1. rutile TiO2, (111) film strained 25% of the way to the lattice of IrO2, space group C2/m: PBEsol (remark: not checked against measurements; its symmetry isn't settled) lowest zone-center optical phonon (24-atom cell, no LO-TO splitting) 16 cm-1, highest zone-center optical phonon (24-atom cell, no LO-TO splitting) 799 cm-1
2. TiO₂ anatase, (100) film at -0.5% biaxial strain, space group Imma: PBEsol (remark: not checked against measurements) lowest zone-center optical phonon (24-atom cell, no LO-TO splitting) 65 cm-1, highest zone-center optical phonon (24-atom cell, no LO-TO splitting) 812 cm-1